Within HSE, CaF2 (space group Fm-3m) is found to have a calculated bandgap of 9.3 eV. Experiment gives it a band gap of 11.6 eV. Within SOGGA, a (0 1 0)-oriented ordered Cd0.5Zn0.5Te surface (space group Pmc21) (film thickness 7.7 Å) is found to have a calculated bandgap of 1.7 eV.